{"formula": "AgIn3", "sg": "P-6m2", "xc": "DFT-HSE06", "density of states within about 0.2 eV of the Fermi level [states/eV per atom]": 0.399, "mean Fermi velocity [10⁵ m/s]": 11.13}